According to r2SCAN, Zr3RuIr2Ga3 (P-62m) has a ΔE_f of -0.86 eV atom⁻¹.

At the r2SCAN+rVV10 level, Rb2SiTe2S (P-1) shows an average partial charge on rubidium by Bader partitioning of 0.80 e, an average partial charge on silicon by Bader partitioning of 1.71 e, an average partial charge on tellurium by Bader partitioning of -0.95 e and an average partial charge on sulfur by Bader partitioning of -1.42 e.

At the r2SCAN+rVV10 level, K₂PbCdCl₆ (P4mm) shows a ΔE_hull of 103 meV/atom, a cohesive energy of the solid of 3.13 eV atom⁻¹, a crystal density of 3.19 g/cc and a formation energy with SOC of -1.680 eV atom⁻¹.

According to r2SCAN, BaCu2Se3 (P21/m) has an average QTAIM atomic volume of Ba of 26.9 Å^3, an average QTAIM atomic volume of Cu of 14.0 Å^3 and an average QTAIM atomic volume of Se of 29.3 Å^3.

According to r2SCAN, LaMgAgSi₂ (I-4m2) (remark: metallic, and in good metals electrons carry most of the heat) has a κ_el at 300 K from the Wiedemann–Franz relation of 17 W/m·K, a Pugh's ratio B/G of 1.67, a longitudinal acoustic velocity of 5.22 km/s, a transverse wave speed c_T of 3.01 km/s, a mean sound speed of 3.34 km/s, a Θ_D of 364 K and a minimum lattice contribution to the thermal conductivity of 0.84 W/m·K.

At the r2SCAN level, Tm₅Re₂O₁₂ (C2/m) shows a Tm 5d orbital occupancy per atom of 1.2, a mean energy of the filled thulium 5d states measured from the valence band edge of -4.66 eV, a Re 5d orbital occupancy per atom of 4.5, a mean energy of the filled rhenium 5d states measured from the valence band edge of -5.20 eV, an O 2p orbital occupancy per atom of 4.9 and a mean energy of the filled oxygen 2p states measured from the valence band edge of -4.49 eV.

At the r2SCAN level, YPd₄In₂Ga (R-3m) shows a R(450 nm) of 43 %, a R(550 nm) of 47 %, a R(633 nm) of 51 % and a R(650 nm) of 56 %.

At the r2SCAN+rVV10 level, La₄AsP₂S (Imma) shows an atomic volume of 27.5 Å³ per atom.